First-principles data

With r2SCAN, harmonic, we obtain for KLiZn3O4 in No. 8 (element: K) a root-mean-square displacement of K along one axis at 298 K by r2SCAN of 0.110 Å.